Task: estimate the r2SCAN meta-GGA result for CaLaPt2P2 (P-3m1).
Answer: Drude plasma frequency 3.95 eV, root mean square (RMS) electron velocity on the Fermi surface 8.08 ×10⁵ m/s, ρλ 25.9 ×10⁻¹⁶ Ω m², min. plasma freq. 0.81 eV, max. plasma freq. 4.80 eV and best-axis ρλ 17.5 ×10⁻¹⁶ Ω m²

Q: What does r2SCAN meta-GGA give for the Ga-Al-Bi compound Ga4Al2Bi (C2/m) (remark: metallic, and in good metals electrons carry most of the heat)?
A: The ratio of bulk modulus to shear modulus is 4.42, the longitudinal elastic wave velocity (v_l) is 3.27 km s⁻¹, the shear-wave speed c_s is 1.36 km s⁻¹, the average speed of sound is 1.54 km s⁻¹, the θ_Debye is 169 K and the lower limit of lattice thermal conductivity is 0.46 W/m-K.

Task: estimate the r2SCAN meta-GGA result for the Zr-Ru-Au compound ZrRuAu2 (P4/mmm).
Answer: electronic density of states N(E_F) with SO coupling 0.17 per eV per atom

Q: What does r2SCAN meta-GGA give for the Mg-Hf-Pd compound Mg4HfPd5 (P4/mmm)?
A: The reflectance (λ = 450 nm) is 47 %, the reflectance (λ = 550 nm) is 59 %, the reflectance (λ = 633 nm) is 66 % and the reflectance (λ = 650 nm) is 67 %.

Task: estimate the r2SCAN meta-GGA result for the Sr-Au-Bi compound Sr6Au5Bi (Cmmm).
Answer: reflectance (λ = 450 nm) 38 %, reflectance (λ = 550 nm) 53 %, reflectance (λ = 633 nm) 57 % and reflectance (λ = 650 nm) 57 %

Q: What does r2SCAN meta-GGA give for Cs2LiNiCl6 (P-3m1)?
A: The average spin moment per Ni atom including induced moments is 1 μ_B.

Q: What does r2SCAN meta-GGA give for the Pd-Hg compound Pd3Hg (I4/mmm)?
A: The Re(ε) at 633 nm is -9.0 and the absorptive part ε_2 of the complex permittivity for 633 nm light is 18.

Task: estimate the r2SCAN meta-GGA result for the Ca-Cu-Al compound Ca3CuAl4 (Pmmn).
Answer: V_zz(Cu) -4.16 ×10²¹ V/m², η_Q(Cu) 0.74, abs(C_Q) for Cu 22.1 MHz and highest zero-field quadrupole resonance frequency of the Cu nuclei 12.0 MHz